Computed values

Calculations on Si hopping along Si⁴⁺-O-Si⁴⁺ in amorphous SiO2 with an oxygen vacancy (across 27: Si-O-Si 132°) with r2SCAN (CP2K, relaxed) yield a formation energy relative to the atom in crystalline Si of 2.17 eV and an energy change in the hop of -0.181 eV.